Simulation summary

With PBE+D4, we obtain for the (11-20) surface of InAlCTe (R3m) (7.1 Å film) a VBM depth below vacuum of 4.57 eV.

With PBE, we obtain for a (001) slab of anatase HfO2 (13.2 Å thick) a VBM depth below vacuum of 5.88 eV.

With PBE, we obtain for a sheet of 1T-PtSe2 (thickness of 2 layers) a VBM depth below vacuum of 4.71 eV.

Calculations on a (11-20) slab of trigonal AlIn2Sb3 (P3m1) (6.8 Å thick) with r2SCAN yield a VBM depth below vacuum of 4.94 eV.

Calculations on the (110) surface of zinc-blende SiGe (F-43m) (7.9 Å film, hydrogen-capped) with PBEsol yield a VBM depth below vacuum of 4.56 eV.

With PBEsol, we obtain for a (010) slab of orthorhombic Ag2S (Cmcm) (3.5 Å thick) a VBM depth below vacuum of 5.80 eV.

Calculations on a (100) slab of orthorhombic ordered In0.5Ga0.5P (Pmn2_1) (6.0 Å thick) with PBEsol yield a VBM depth below vacuum of 5.36 eV.

With PBE, we obtain for a (001) slab of orthorhombic AlN3Sc2 (Immm) (9.2 Å thick) a VBM depth below vacuum of 3.34 eV.

With PBE, we obtain for a sheet of ordered Hf0.5Zr0.5S3 a VBM depth below vacuum of 5.91 eV.

Calculations on a (11-20) slab of trigonal F6TiTl2 (P-3m1) (11.8 Å thick) with PBEsol+U yield a VBM depth below vacuum of 7.52 eV.

With PW91, we obtain for the (11-20) surface of SnGe (P63mc) (4.3 Å film, hydrogen-capped) a VBM depth below vacuum of 5.33 eV.

Calculations on a (100) slab of tetragonal CuNaSe (P4/nmm) (4.0 Å thick) with r2SCAN yield a VBM depth below vacuum of 2.72 eV.

Calculations on a sheet of monoclinic ordered W0.5Mo0.5O2 (Cm) (1-layer) with LDA yield a VBM depth below vacuum of 6.91 eV.

With PBEsol, we obtain for the (010) surface of YSc2In2N5 (Immm) (4.7 Å film) a VBM depth below vacuum of 3.84 eV.

Calculations on a (11-20) slab of anti-CdCl2-type Cs2O (10.3 Å thick) with PBEsol yield a VBM depth below vacuum of 2.27 eV.

With MS2, we obtain for a (11-20) slab of rhombohedral ordered PbS0.5Se0.5 (R-3m) (4.3 Å thick) a VBM depth below vacuum of 4.90 eV.